First-principles data

* HfTi5N6 (space group C2/m), +1.6% biaxial strain in the (010) plane, other dimensions held: GFN1-xTB (tight binding) energy relative to the unstrained cell 7.849 meV/atom, mean in-plane stress, positive in tension 7.590 GPa
* Al3 As1 Sb2 (space group P3m1, #156): DFT-r2SCAN (remark: doubtful: it includes the strain energy of another functional's geometry) formation energy -0.34 eV/atom
* Cd2SeTe (space group R3m): DFT-PBE volume 33.4 Å³/atom
* Al1 As2 In5 Sb4 (space group Cm, #8): DFT-PBEsol (remark: without LO-TO splitting) highest zone-center phonon 301 cm-1